When Si₀.₅₂Li₀.₂₃B₀.₁₆La₀.₀₉O₁.₅₃ glass is calculated with r²SCAN+rVV10 (remark: a learned potential made the glass), the optical relative permittivity ε_opt is 2.53 and the ε(0) is 6.84. When Ge₀.₁₄As₀.₂₆S₀.₆ glass is calculated with r²SCAN+rVV10 (remark: a learned potential made the glass), the optical relative permittivity ε_opt is 5.41 and the ε(0) is 7.96. We ran r²SCAN+rVV10 on Zr₀.₂₁Si₀.₁Te₀.₆₉O₂ glass (remark: a learned potential made the glass) and found that its optical relative permittivity ε_opt is 4.17 and its ε(0) is 18.6. We ran r²SCAN+rVV10 on silicon aluminum boron zirconium oxynitride glass (Al/(Si+Al+B+Zr) = 0.24, B/(Si+Al+B+Zr) = 0.18, Zr/(Si+Al+B+Zr) = 0.05, N/(N+O) = 0.22) (remark: a learned potential made the glass) and found that its optical relative permittivity ε_opt is 2.71 and its ε(0) is 6.04. We ran r²SCAN+rVV10 on aluminum yttrium oxynitride glass (Y/(Al+Y) = 0.5, N/(N+O) = 0.29) (remark: a learned potential made the glass) and found that its optical relative permittivity ε_opt is 3.94 and its ε(0) is 14.3. When amorphous In71Si29 oxide is calculated with r²SCAN+rVV10 (remark: a learned potential made the glass), the optical relative permittivity ε_opt is 3.65 and the ε(0) is 12.2. When amorphous Hf58La28Si8Ba6 oxynitride with 14% N is calculated with r²SCAN+rVV10 (remark: a learned potential made the glass), the optical relative permittivity ε_opt is 4.41 and the ε(0) is 20.5. We ran r²SCAN+rVV10 on Al₀.₆₅Si₀.₁₃Hf₀.₁₂Sr₀.₁O₁.₅₇₅ glass (remark: a learned potential made the glass) and found that its optical relative permittivity ε_opt is 2.89 and its ε(0) is 9.88. When In₀.₄Sn₀.₂₉Ge₀.₁₉Zn₀.₁₂O₁.₆₈ glass is calculated with r²SCAN+rVV10 (remark: a learned potential made the glass), the optical relative permittivity ε_opt is 4.14 and the ε(0) is 14.1. When amorphous Si65Y27Al8 oxynitride with 20% N is calculated with r²SCAN+rVV10 (remark: a learned potential made the glass), the optical relative permittivity ε_opt is 3.10 and the ε(0) is 8.92. We ran r²SCAN+rVV10 on lanthanum aluminum hafnium zirconium oxynitride glass (Al/(La+Al+Hf+Zr) = 0.22, Hf/(La+Al+Hf+Zr) = 0.18, Zr/(La+Al+Hf+Zr) = 0.17, N/(N+O) = 0.46) (remark: a learned potential made the glass) and found that its optical relative permittivity ε_opt is 5.22 and its ε(0) is 22.5. When amorphous Zr50Pb25Ti25 oxide is calculated with r²SCAN+rVV10 (remark: a learned potential made the glass), the optical relative permittivity ε_opt is 4.80 and the ε(0) is 25.2.